Computed values

Q: What does r2SCAN give for the (102) surface of TbFe2Ge2 in I4/mmm?
A: The surface energy γ is 1.45 J/m2.

Q: What does r2SCAN give for the (112) surface of ScInS3 in I41/amd?
A: The surface energy γ is 0.50 J/m2.

Task: estimate the r2SCAN result for a (001)-oriented Sr5Ta2O10 surface in Cmc2_1.
Answer: surface energy γ 0.74 J/m2

Task: estimate the r2SCAN result for a (101)-oriented BaCdBi2 surface in I4/mmm.
Answer: surface energy γ 0.47 J/m2

Q: What does r2SCAN give for the (001) surface of Y2Ni2In in P4/mbm (no spin)?
A: The surface energy γ is 1.45 J/m2.

Task: estimate the r2SCAN result for a (103)-oriented Pd5B3 surface in I4/mcm (remark: perhaps lowered by a distortion).
Answer: surface energy γ 0.99 J/m2

Q: What does r2SCAN+rVV10 give for a (100)-oriented TeSe surface in P1?
A: The surface energy γ is 0.25 J/m2.

Task: estimate the r2SCAN result for a (110)-oriented tetragonal Fe2B surface in I4/mcm.
Answer: surface energy γ 3.05 J/m2

Q: What does r2SCAN give for the (011) surface of DyV2Fe10 in Immm?
A: The surface energy γ is 2.16 J/m2.

Q: What does r2SCAN give for a (111)-oriented Rb2Zn5As4 surface in Cmcm?
A: The surface energy γ is 0.44 J/m2.

Task: estimate the r2SCAN result for a (332)-oriented Hf2Ga surface in I4/mcm.
Answer: surface energy γ 2.04 J/m2

Task: estimate the r2SCAN+rVV10 result for the (010) surface of RuAsTe in P21/c.
Answer: surface energy γ 1.37 J/m2

Q: What does r2SCAN+rVV10 give for a (112)-oriented ordered InSb0.5As0.5 surface in P-4m2?
A: The surface energy γ is 0.58 J/m2.

Task: estimate the r2SCAN result for a (100)-oriented zircon-type HfSiO4 surface.
Answer: surface energy γ 1.16 J/m2

Task: estimate the r2SCAN+rVV10 result for a (310)-oriented Ag2GeS3 surface in Cmc2_1 (remark: perhaps lowered by a distortion).
Answer: surface energy γ 0.45 J/m2

Q: What does r2SCAN give for the (10-12) surface of Ba3As2P in P-62m (remark: may be polar)?
A: The surface energy γ is 0.62 J/m2.